Relaxed structures from a DFT study of the reaction Mo((CH3)3CN)2(N(CH3)2)2* → Mo((CH3)3CN)2(CH3NCH2)(N(CH3)2)* + H* on Mo(110) precovered with 4.6 CN per nm²

They can include metastable forms and reference structures, such as a clean host or a free molecule. Learned potentials proposed many of the starting structures, and made any amorphous part.

A slab (C8Mo100N8), relaxed in rev-vdW-DF2 with the first 50 atoms held:
116
Lattice="13.6343 0 0 -4.5448 12.8545 0 0 0 25" pbc="T T F"
Mo 0 0 6
Mo 2.727 0 6
Mo 5.454 0 6
Mo 8.181 0 6
Mo 10.907 0 6
Mo -0.909 2.571 6
Mo 1.818 2.571 6
Mo 4.545 2.571 6
Mo 7.272 2.571 6
Mo 9.998 2.571 6
Mo -1.818 5.142 6
Mo 0.909 5.142 6
Mo 3.636 5.142 6
Mo 6.363 5.142 6
Mo 9.089 5.142 6
Mo -2.727 7.713 6
Mo 0 7.713 6
Mo 2.727 7.713 6
Mo 5.454 7.713 6
Mo 8.181 7.713 6
Mo -3.636 10.284 6
Mo -0.909 10.284 6
Mo 1.818 10.284 6
Mo 4.545 10.284 6
Mo 7.272 10.284 6
Mo 0.909 1.286 8.226
Mo 3.636 1.286 8.226
Mo 6.363 1.286 8.226
Mo 9.089 1.286 8.226
Mo 11.816 1.286 8.226
Mo 0 3.856 8.226
Mo 2.727 3.856 8.226
Mo 5.454 3.856 8.226
Mo 8.181 3.856 8.226
Mo 10.907 3.856 8.226
Mo -0.909 6.427 8.226
Mo 1.818 6.427 8.226
Mo 4.545 6.427 8.226
Mo 7.272 6.427 8.226
Mo 9.999 6.427 8.226
Mo -1.818 8.998 8.226
Mo 0.909 8.998 8.226
Mo 3.636 8.998 8.226
Mo 6.363 8.998 8.226
Mo 9.089 8.998 8.226
Mo -2.727 11.569 8.226
Mo 0 11.569 8.226
Mo 2.727 11.569 8.226
Mo 5.454 11.569 8.226
Mo 8.181 11.569 8.226
Mo 4.558 2.562 10.347
Mo 2.749 0.02 10.404
Mo 9.981 2.572 10.373
Mo 6.334 5.129 10.435
Mo 11.8 5.133 10.428
Mo 0.007 7.735 10.419
Mo 8.161 7.72 10.395
Mo 1.842 10.287 10.392
Mo 9.989 10.298 10.387
Mo 3.65 12.849 10.424
Mo -0.906 2.587 10.496
Mo 1.801 2.574 10.474
Mo 7.285 2.565 10.465
Mo 0.882 5.134 10.517
Mo 3.628 5.146 10.5
Mo 9.066 5.159 10.514
Mo 2.737 7.697 10.491
Mo 5.46 7.709 10.515
Mo -0.91 10.283 10.508
Mo 4.547 10.276 10.461
Mo 7.266 10.284 10.511
Mo 0.931 12.84 10.468
Mo 9.088 12.842 10.523
Mo 6.371 12.85 10.466
Mo 10.894 7.722 10.555
Mo 3.742 1.31 12.539
Mo 6.458 1.228 12.571
Mo 9.105 1.287 12.595
Mo 11.676 1.452 12.575
Mo 2.849 3.738 12.568
Mo 5.507 3.743 12.561
Mo 8.233 3.805 12.638
Mo 10.92 3.931 12.6
Mo -0.955 6.368 12.604
Mo 7.207 6.474 12.569
Mo 0.936 8.991 12.588
Mo 3.612 9.007 12.601
Mo 9.031 9.106 12.578
Mo -2.738 11.495 12.555
Mo 0.118 11.531 12.633
Mo 2.76 11.532 12.591
Mo 5.402 11.626 12.6
Mo 0.978 1.234 12.718
Mo 1.713 6.4 12.677
Mo 6.266 9.079 12.706
Mo 9.948 6.455 12.792
Mo -1.845 9.001 12.784
Mo 4.404 6.302 12.912
Mo 8.133 11.792 12.937
Mo 0.131 3.791 13.365
C 2.35 0.344 13.936
N 6.95 4.682 14.004
C 5.894 5.418 13.982
C 8.613 7.427 14
C -0.518 8.099 14.018
N 7.571 8.166 14.045
N -1.156 12.45 13.967
N 12.94 0.702 14.119
N 0.532 7.399 14.123
N -3.169 9.944 14.114
C 9.434 10.699 14.055
C -0.441 1.971 14.183
C 1.774 4.712 14.182
C -1.371 4.838 14.168
N 2.889 5.368 14.151
N 11.205 5.549 14.15
